First-principles data

At the HSE06-D3(BJ)//r²SCAN+rVV10 with a CCSD(T) cluster correction level, the etch step (*O)3TiF + HCl(g) → (*O)2TiClF···*OH (HCl adding across the Ti-O back bond; Ti in place of the reacting Si atom) on α-cristobalite SiO₂(101) surface with 4.9 single silanols/nm² (1.63 nm² surface cell) (remark: not checked against measurements) shows a pre-reaction adsorption energy (negative = favorable) of -0.48 eV and an E_rxn (product minus isolated reactants) of -0.29 eV.

At the rev-vdW-DF2//r²SCAN+rVV10 level, the reaction SiH2Cl2(g) → SiH2Cl* + Cl* (dissociative adsorption; the two halves go to the two atoms of one dimer) at whichever two nearby dimer atoms give the lowest path (bare Si and bare Si) on clean Si(001)-2×1 (2.36 nm² cell) (remark: not checked against measurements) shows an adsorption energy prior to reaction, negative for binding of -0.43 eV, an energy change on going from the separated reactants to the product of -2.15 eV and a product energy referenced to the separated reactants, at the energetically preferred site found of -2.20 eV.